When Ag2Au3Ga2 (C2/m) is calculated with r²SCAN, the unscreened intraband plasma energy is 6.52 eV, the lowest of the three principal unscreened plasma energies is 6.01 eV, the energy of the lowest plasmon mode is 11.12 eV, the Q_LSP (−ε′/ε″) at 633 nm is 1.0, the solar absorptance αs (opaque) is 25 % and the light transmittance τv of a 10 nm layer is 23 %.